Computed values

crystal  space group  case  method  remark  result
Ge(110):H (1 H per top Ge)  -  etch step (*Ge)(*GeH)2Ge(CH3) + H2O(g) → (*Ge)(*GeH)Ge(CH3)(OH) + *GeH2 (H2O breaking the Ge-Ge chain bond), 1.36 nm² surface cell  HSE06-D3(BJ)//r²SCAN+rVV10 with a ωB97M-V cluster correction  not checked against measurements  adsorption energy ΔE_ads of the unreacted species (more negative = more strongly bound) -0.17 eV; product energy relative to the separated reactants 1.45 eV
a-GaZnO (Ga:Zn = 1:2)  -  O atom (bonded to 2 Ga and 2 Zn; 3.91 Å from the defect) at an O vacancy (charge +2; the missing O was bonded to 1 Ga and 2 Zn; nearest metals Zn at 1.8 Å, Ga at 1.9 Å, Zn at 2.2 Å, Ga at 3.1 Å and Zn at 3.4 Å)  LAK on r²SCAN geometries  such values missed their lab check; a learned potential made the glass; includes a lasting rearrangement of the glass  oxygen-17 quadrupolar coupling C_Q -2.60 MHz
reaction AlH(CH3)2* → AlH(CH3)* + CH3* on Al-terminated RuAl(100) precovered with 1.9 tmm per nm²  -  1.07 nm² cell, tmm: trimethylenemethane  rev-vdW-DF2  this method puts whole depositions too far uphill  reaction energy relative to isolated adsorbed species, without coadsorbate interactions 0.40 eV
amorphous phase of HfSiO4  -  reaction Si-O + HBr → Si-Br + H-O of one molecule with one Si-O bond, typical-bond average, N = 3  rev-vdW-DF2 on r²SCAN+rVV10 geometries  the same calculation in r2SCAN+rVV10 missed its lab check on reaction energies; a learned potential made the glass; the search is unsure in glasses with a metal; many such bonds gave no path; at some sites the attacked bond doesn't fully break  energy of the product minus that of the free molecule plus the empty glass 1.05 eV
a-InZnO (In:Zn = 2:1)  -  O atom (bonded to 3 In and 1 Zn; 3.21 Å from the defect) at interstitial H (charge -1; as H on metal; nearest metals Zn at 1.6 Å, Zn at 2.2 Å, Zn at 2.7 Å, In at 2.8 Å and Zn at 3.0 Å)  DFT-r2SCAN  not checked against measurements; a learned potential made the glass; usually not the lowest form at this charge; includes a lasting rearrangement of the glass; without the cell's charged background, about 0.2 eV higher per unit of positive charge; with the core hole its sign may differ  initial-state ΔBE(O 1s) vs. the O mean in the defect-free film 0.15 eV; initial-state contribution to the O 1s binding energy shift, referenced to the same atom with no defect present 0.00 eV
amorphous phase of In-Ga-Zn-O with 1:3:6 cation stoichiometry  -  Zn atom (bonded to 4 O; 3.20 Å from the defect) at two interstitial H from a split H2 (charge 0; as one H on metal and a hydroxyl; the metals nearest to either H are Zn at 1.7 Å, Zn at 1.8 Å, Ga at 2.3 Å, Zn at 2.5 Å and In at 2.7 Å)  DFT-r2SCAN  such values missed their lab check; a learned potential made the glass; the sign means little, as η is near 1  ⁶⁷Zn NQCC (C_Q) -14.5 MHz; EFG asymmetry parameter η 0.94
bare r-TiO2(110) (r = rutile)  -  reaction Ti* + SiBr4(g) → [1 Si in Ti's place]* + TiBr4(g) at a top Ti atom (originally bonded to 5 O), 1.15 nm² surface cell  HSE06-D3(BJ)//r²SCAN+rVV10  not checked against measurements; sensitive to the slab's thickness  ΔE of the conversion reaction -0.15 eV
bare CoSi2(111), ending in a Si-Co-Si trilayer  -  ordered monolayer of the thiol C6H6S (R-SH → RS* + ½ H2, R = phenyl), 4.1 molecules per nm², 2 per cell  optB88-vdW on rev-vdW-DF2 geometries  not checked against measurements; noisy by about 0.05 eV  substrate workfunction (WF) before SAM deposition 5.31 eV
RuO2  P4_2/mnm, #136  sulfur interstitial, P_S2 = 1 bar, solid solution only, compounds not considered  DFT-r2SCAN  not checked against measurements; run without spin, though r2SCAN would give the crystal moments  log10 of the sulfur solubility (atoms per host atom) at 100 °C -44.6; log10 of the sulfur solubility (atoms per host atom) at 400 °C -27.2; log10 of the sulfur solubility (atoms per host atom) at 800 °C -19.1
gas-phase oxidative-addition pathway from RhCl(PF3) + GeH4 to RhH(GeH3)Cl(PF3)  -  -  ωB97X-D3(BJ)  -  Hirshfeld stockholder charge of the first reactant's rhodium atom 0.35 e; bond distance d(Ge–H) (reactant 2, reacting bond) 1.53 angstrom; Mayer bond order of the reacting Ge-H bond in the second reactant 0.96; Hirshfeld charge of the germanium atom in the second reactant 0.24 e
bare tetragonal SrTiO3(001), TiO2-ended  -  ordered monolayer of the sulfonic acid C8H18O3S (R-SO3H → RSO3* + H*, R = octyl, H* on a surface anion), grafting density 2.2 molecules/nm², 2 per simulation cell  optB88-vdW on rev-vdW-DF2 geometries  not checked against measurements  per-molecule reaction energy ΔEr (from the uncoated surface and gaseous reactant, ΔEr < 0 favorable) -3.62 eV
a-InZnO (In:Zn = 1:1)  -  O atom (bonded to 3 In and 1 Zn at 1.93 to 2.62 Å), quenched sample no. 7, free of defects  r²SCAN with semicore states  such values missed their lab check; a learned potential made the glass  oxygen-17 quadrupolar coupling C_Q -3.15 MHz